Formula, Symmetry, Case, Functional, Remark, e²qQ/h for ¹⁷O [MHz], Integrated spin magnetization in the atom's Voronoi volume [electrons]
β-Ga2O3, "C2/m, #12", "substitutional Be impurity at the Ga site, charge 0, spin 1/2, on the Ga site with 4 O at a mean 1.84 Å, about Cs symmetry, nucleus: O with 1 Be at 1.60 Å and 2 Ga at 1.83 to 1.94 Å, 2.69 Å from the atom with the most spin, mean of 2 alike", r²SCAN on HSE06 geometries, -, 5.13, 0.039
argutite (GeO2), -, "substitutional Cu impurity at the Ge site, charge -2, spin 1/2, about C2h symmetry, nucleus: O with 3 Ge at 1.87 to 1.90 Å, 4.44 Å from the atom with the most spin, mean of 4 alike", r²SCAN on HSE06 geometries, -, 8.02, 0.004
monoclinic HfO2, -, "substitutional Pd impurity at the Hf site, charge +2, spin 1, about C1 symmetry, nucleus: O with 1 Pd at 2.10 Å and 3 Hf at 2.20 to 2.46 Å, 3.14 Å from the atom with the most spin", r²SCAN on HSE06 geometries, -, -5.25, 0.061
HfSiO4, "I41/amd, #141", "substitutional Sc impurity at the Hf site, charge +1, spin 1, about C1 symmetry, nucleus: O with 1 Si at 1.71 Å, 1 Sc at 2.29 Å and 1 Hf at 2.40 Å, with the most spin", r²SCAN on HSE06 geometries, "a lower, rearranged state exists", -8.31, 0.571